Computed values

WF6 adsorbed on bare Re(0001), coverage 0.95 per nm², intact
functional: r2SCAN+rVV10
remark: partly dissociated, with a bond stretched by over 18%; at best metastable, as a reacted form is lower in r2SCAN+rVV10
min. d(W–Re), adsorbate W to surface Re: 2.56 Å
min. d(F–Re), adsorbate F to surface Re: 2.09 Å
largest Δd(W-F) on adsorption: 0.373 Å